Computed values

Within r2SCAN meta-GGA, MoCrSi2 [#4] (remark: doubtful) is found to have a largest spin moment on one atom of 1.869 μB. KAgV2O6 [#15] was studied in r2SCAN meta-GGA, where its largest spin moment on one atom equals 0.000 μB.